DFT results

| formula | symmetry | system | theory | remark | result |
|---|---|---|---|---|---|
| surface reaction CH₃CH₂CH₂C_ads → CH₃CH₂CHC_ads + H_ads on single-crystal Ir(111) | - | - | r2SCAN+rVV10//rev-vdW-DF2 | not checked against measurements | energy change of the surface reaction, each species adsorbed on its own -0.13 eV |
| the reaction CH3C(C)CH* → CH3CC* + CH* on Mo(110) | - | - | harmonic transition-state theory on RPBE//rev-vdW-DF2 | - | lg(k_fwd/s⁻¹) at 200 °C 7.1; lg(k_fwd/s⁻¹) at 300 °C 8.1; lg(k_fwd/s⁻¹) at 400 °C 8.7; log10 of the reverse reaction rate per site in s⁻¹ at unit coverages and 300 °C 0.4 |
| gas-phase protolysis MoH2Cp2 + CH3OH → MoH(CH3O)Cp2 + H2 | - | - | ωB97M-V//ωB97X-D3(BJ) | this method missed its lab check on transition metals' reaction enthalpies | ΔHr(T = 298 K) 29.1 kJ/mol; molar Gibbs energy change on reaction at 100 °C and a pressure of 1 bar 47.6 kJ/mol; molar Gibbs energy change on reaction at 200 °C and a pressure of 1 bar 52.5 kJ/mol; molar Gibbs energy change on reaction at 300 °C and a pressure of 1 bar 57.0 kJ/mol; molar Gibbs energy change on reaction at 400 °C and a pressure of 1 bar 61.3 kJ/mol |
| InGaZnO4 | P2/m | Se on O's site, Ga and Zn ordered in rows, charge +4, on the O site with 1 Ga at 1.94 Å and 3 In at 2.21 to 2.23 Å | r2SCAN meta-GGA | such values missed their lab check, which had only other elements | initial-state Ga 2p core-level binding energy shift relative to the pristine crystal for an atom 2.5 Å from the defect center 1.85 eV; initial-state In 3d core-level binding energy shift relative to the pristine crystal for an atom 2.6 Å from the defect center 1.63 eV; initial-state In 3d core-level binding energy shift relative to the pristine crystal for an atom 2.7 Å from the defect center 1.56 eV; initial-state In 3d core-level binding energy shift relative to the pristine crystal for an atom 3.1 Å from the defect center 1.41 eV; initial-state Zn 2p core-level binding energy shift relative to the pristine crystal for an atom 3.4 Å from the defect center 1.76 eV; initial-state In 3d core-level binding energy shift relative to the pristine crystal for an atom 3.6 Å from the defect center 1.29 eV |
| wurtzite Al₀.₈₃Sc₀.₁₇N doped with 16.7% In on the cation sites | - | no applied stress, one SQS realization with cell contents Al₃₂Sc₈In₈N₄₈ | r2SCAN+rVV10 | this method missed its lab check | square of the thickness-mode electromechanical coupling factor kt 9.4 % |
| α-aluminium oxide | - | Liᵢ defect, defect charge +1, conc. 1E20 cm-3, w/o free-carrier scattering, directional avg. | r2SCAN + T-matrix and Boltzmann transport | this method missed its lab check on dopants that give free carriers; the defect's scattering is probably a little low | phonon thermal conductivity at 300 K including only the defect's force-constant perturbation and not its mass 36.6 W m⁻¹ K⁻¹ |
| Si₂H₆ on Br-covered, Si-terminated TiSi₂(111) (C54 phase, Br coverage 8.8 nm⁻²) | - | 1.36 nm² surface supercell | rev-vdW-DF2 | the surface itself rearranges; the layer has a lower arrangement that the search missed; may include a further rebuilding of the surface; the layer is metastable | max. Si-H bond length (adsorbate) 1.50 Å; Si–Si bond distance in the adsorbate 2.35 Å |
| free-standing (1̄11) slab of monoclinic (P21/c) HfO₂ with 6 cation layers | - | bare surfaces | r2SCAN+rVV10 | not checked against measurements; the k-mesh can miss a band edge | EA (bulk band edge, mean of both faces) 2.73 eV |